Calculations on F-decorated O vacancy near the interface of amorphous Al2O3 on amorphous In3GaZn2O8 (1.3 Å into the amorphous Al2O3 from interface 1) with r2SCAN (remark: one site in one model; not checked against measurements) yield a fluorine binding energy (positive when bound, relative to the free atom) for a charge-conserving reaction at q = +1 of 7.04 eV. With HSE06, we obtain for C on O's site with added F near the interface of amorphous SiO2 on amorphous InGaZnO4 (model 2) (4.0 Å into the amorphous InGaZnO4 from interface 1) (remark: one site in one model; includes a wider rearrangement of the stack; an unsure charge correction; not checked against measurements) a fluorine binding energy (positive when bound, relative to the free atom) for a charge-conserving reaction at q = +3 of 6.94 eV, a binding energy of F relative to a free F atom (positive if bound), Fermi level at the VBM of amorphous InGaZnO4 of 2.41 eV, a binding energy of F relative to a free F atom (positive if bound), Fermi level at midgap of amorphous InGaZnO4 of 3.72 eV and an energy released on binding a free F atom, with the Fermi level at the conduction-band minimum of amorphous InGaZnO4 of 5.35 eV. Calculations on F-decorated O vacancy near the interface of amorphous Al2O3 on amorphous InGaZnO4 (0.4 Å into the amorphous Al2O3 from interface 2) with HISS (remark: one site in one model; includes a wider rearrangement of the stack; an unsure charge correction; a lower structure may be missing; not checked against measurements) yield a binding energy of F relative to a free F atom (positive if bound), Fermi level at the VBM of amorphous InGaZnO4 of 1.86 eV, a binding energy of F relative to a free F atom (positive if bound), Fermi level at midgap of amorphous InGaZnO4 of 3.63 eV and an energy released on binding a free F atom, with the Fermi level at the conduction-band minimum of amorphous InGaZnO4 of 5.41 eV. With r2SCAN, we obtain for F-decorated O vacancy near the interface of amorphous HfO2 on amorphous In2O3 (6.5 Å into the amorphous In2O3 from interface 1) (remark: one site in one model; not checked against measurements) a fluorine binding energy (positive when bound, relative to the free atom) for a charge-conserving reaction at q = +1 of 5.94 eV. Calculations on a regular C-C bond with added F near the interface of SiO2 on the polar faces of 4H-SiC (model 4) (1.1 Å into the 4H-SiC from interface 1, the Si face, (0001), of 4H-SiC against SiO2) with HSE06 (remark: one site in one model; the defect moves or rebonds away from this site; the passivant doesn't stay bonded at the defect; not checked against measurements) yield a fluorine binding energy (positive when bound, relative to the free atom) for a charge-conserving reaction at q = +1 of 4.27 eV and a F binding energy Eb (vs. free atom, positive = bound, EF at the 4H-SiC VBM) of 3.19 eV. With HISS, we obtain for F-decorated O vacancy near the interface of amorphous Al2O3 on amorphous InGaZn4O7 (0.2 Å into the amorphous InGaZn4O7 from interface 2) (remark: one site in one model; a lower structure may be missing; includes a wider rearrangement of the stack; not checked against measurements) a binding energy of F relative to a free F atom (positive if bound), Fermi level at the VBM of amorphous InGaZn4O7 of 3.41 eV and a binding energy of F relative to a free F atom (positive if bound), Fermi level at midgap of amorphous InGaZn4O7 of 5.10 eV.